Calculated properties

At the LDA level, RhCu3Al8 (C2) shows a density of states within about 0.4 eV of the Fermi level of 0.364 states/eV per atom. According to PBEsol, Cu5NiSn2 (Pm, no. 6) (uniaxial strain ε = +1.6% along [001]) has a density of states within about 0.2 eV of the Fermi level of 0.353 states/eV per atom, an energy relative to the unstrained cell of 1.301 meV/atom and a uniaxial stress, positive in tension of 1.818 GPa.